Calculated properties

[r2SCAN+rVV10, with faces that a learned potential relaxed and DFT didn't] tetragonal NdGaSb₂ (I-42d), face: (0 0 1): nanoparticle formation energy ΔE_f at a size of 5 nm, using slab models relaxed only with a machine-learned interatomic potential = -0.590 eV per atom